Crystal  Symmetry  Case  Method  Remark  ⁹¹Zr dipolar hyperfine term T (A∥ = a_iso + 2T) [MHz]
monoclinic ZrO2  P21/c  Cl on O's site next to N on O's site, charge +3, spin 1/2, on the O site with 3 Zr at a mean 2.09 Å and the O site with 3 Zr at a mean 2.09 Å, about C1 symmetry, nucleus: Zr with 6 O at 2.07 to 2.34 Å and 1 N at 2.26 Å, 2.26 Å from the atom with the most spin  PBEsol on HSE06 geometries  the isotropic part lacks core polarization  -0.86
ordered Hf0.5Zr0.5O2  Pc, No. 7  Mg-on-Hf substitution next to a Ti-on-Hf substitution, polar orthorhombic phase, Hf and Zr in alternate (001) planes, charge -1, spin 1/2, about C1 symmetry, nucleus: Zr with 7 O at 2.03 to 2.29 Å, 2.29 Å from the atom with the most spin  r2SCAN on HSE06 geometries  this charge is never the stable one; the isotropic part lacks core polarization; in a test radical the isotropic part was over 25% off the all-electron value  -0.20